{"formula": "Hf2Ni", "sg": "Fd-3m", "case": "(3 1 1) facet, no spin", "xc": "r²SCAN", "surface energy [J/m²]": 2.15}
{"formula": "BiTeI", "sg": "R-3m", "xc": "r2SCAN+rVV10", "density [g/cm³]": 6.61, "energy above competing phases [meV/atom]": -26, "cohesive energy [eV/atom]": 2.57, "experimental value": "BiTeI (P3m1): density = 6.91 g/cm³"}